First-principles data

transition-state theory on PBEsol with r²SCAN+rVV10's prefactor run on isolated Cu adatom on Cu(110) biaxially compressed by 3% (remark: not checked against measurements; the prefactor is assumed, and may be tenfold off) finished: surface exchange rate per path for the adatom at 25 °C = 1.7e+08 s⁻¹, surface exchange rate per path for the adatom at 100 °C = 1.3e+09 s⁻¹, surface exchange rate per path for the adatom at 250 °C = 1.3e+10 s⁻¹, surface exchange rate per path for the adatom at 400 °C = 4.7e+10 s⁻¹
transition-state theory on PBEsol run on single adsorbed Al atom on Al(111) surface-alloyed with Mn to 25% of the top layer (remark: not checked against measurements; the adatom is metastable, as it's lower once it enters or rearranges the surface; the adatom is partly embedded, or the surface buckles under it; the added element's arrangement is assumed; the prefactor is assumed, and may be tenfold off; only a scale, as the barrier is under 3 kT) finished: surface exchange rate per path for the adatom at 250 °C = 1.3e+12 s⁻¹, surface exchange rate per path for the adatom at 400 °C = 2e+12 s⁻¹